{"formula": "(0001) surface of hexagonal La2O3, initially bare, after adsorbing 11.6 HCl per square nanometre", "case": "simulation cell with a 1.20 nm² cross-section parallel to the surface", "xc": "r²SCAN+rVV10", "remark": "a rebuilt layer, which a real surface needn't reach; from a provisional projection", "bond-averaged Cl-La ICOHP for added Cl atoms with La coordination number 2 [eV]": -2.52, "mean Cl-La bond order (ICOBI) for added Cl bonded to 2 La": 0.40}